Simulation summary

1. MgMoN2 [P63/mmc, No. 194], uniaxial strain ∥ [11-20]: +1%, transverse dimensions constant: HSE calculated lowest direct bandgap 2.377 eV, directionally averaged hole effective mass (harmonic mean) 0.411 m_e, strain-induced change in total energy 1.663 meV atom⁻¹, longitudinal stress in uniaxial tension (+) or compression (−) 5.840 GPa
2. Co3Ni2Cu2 [R3m, No. 160]: EAM (force field) wavenumber of the lowest-lying optical phonon at the Brillouin zone centre (negative if imaginary) 54.95 cm^-1
3. CaIrAu [Imma, No. 74]: optPBE-vdW formation enthalpy -0.5 eV per atom
4. HfZr2PtSe8 [P1, No. 1]: rev-vdW-DF2 mean atomic volume 24 Å3/atom
5. wolframite-type indium niobate, (001) biaxial strain, ε = -1%: AM05 electron band mass 1.08 m_e
6. SrCu3O4 [Cmmm, No. 65]: PBEsol+U (remark: doubtful) net spin moment 0.1 μB per atom
7. ZrCd2Sb [I-4m2, No. 119]: MS-PBEl mean atomic volume 22 Å3/atom
8. TaSn3S2Se6 [P3m1, No. 156], at 4.5 gigapascals: r²SCAN D(E) averaged from about 0.4 eV below to about 0.4 eV above EF 0.181 states/eV per atom
9. MgAu2F12 [P-4m2, No. 115], at 2 gigapascals: PET-OMat-S+D3(BJ) (machine-learned potential) mean atomic volume 15 Å3/atom
10. MgSnAs2O8 [C2/m, No. 12]: MACE-MPA-0+D3(BJ) (machine-learned potential) G_Hill 49.15 GPa, modulus of elasticity (Hill average) 120.5 GPa, Hill-averaged Poisson ratio 0.226, polycrystalline longitudinal sound velocity 5.465 km/s, vt (polycrystal) 3.251 km/s, θD from the mean sound velocity 461.5 K
11. MnAl2TiO6 [R3, No. 146], (0001) biaxial strain, ε = -1%: r²SCAN (remark: not the ground state) net spin moment 0.5 μB per atom
12. CSe2 [P42/mnm], at 1 GPa: DFT-LDA (remark: doubtful) directionally averaged hole effective mass (harmonic mean) 0.747 m_e